DFT results

r2SCAN meta-GGA predicts that ordered Cd₀.₅Hg₀.₅Te in P4̄m2 has an E_mix (ref. HgTe and CdTe, both F4̄3m) of 3.935 meV/atom.